Calculated properties

NbWS4 [P2/m] | BEEF-vdW (remark: doubtful: the cell and its end members may not have kept one structure) | ΔE_mix vs. R-3m NbS2 and R-3m WS2 2.467 meV atom⁻¹
Sc2Ti3N4 [P-3m1] | HSEsol+SOC | calculated bandgap energy 0.0 eV
Mg2Al2Se3Te2 [P-3m1] | DD-r2SCANH | calculated direct band gap 3.558 eV
TiMoCAs [P63mc] | HSE06 | formation energy per atom -0.7 eV/atom
Mg2ZrCu [I4/mmm] | PBEsol | volume 19 Å3/atom
MgAl2Se4 [P-42m] | r2SCAN+D3(BJ)-ATM | formation energy per atom -1.1 eV/atom
Ba6S5Te [C2/m], [001], [010] shear strain component = +4.5% | r²SCAN | energy difference ΔE with respect to the unstrained lattice 5.291 meV atom⁻¹ | shear stress 1.079 GPa
AgAuBr2Cl2 [P-1] | rVV10 (remark: without LO-TO splitting) | maximum zone-center phonon frequency (no LO-TO splitting) 308 cm-1
CoSi2 [P4/mmm] | PBEsol | formation energy per atom -0.5 eV/atom [experimental value: CoSi2 (Fm-3m): formation enthalpy -103 kJ/mol]
FeCo4Ge3 [P4/mmm] | rev-vdW-DF2 (remark: doubtful: it includes the strain energy of another functional's geometry) | formation energy per atom 0.0 eV/atom
SrZnSi [P63/mmc], at the lattice parameters of BaZnSi | HSE06 | calculated bandgap energy 0.0 eV
Lu3H3I2ClBr3 [Cm] | PET-OMat-S+D3(BJ) (machine-learned potential) | volume 22 Å3/atom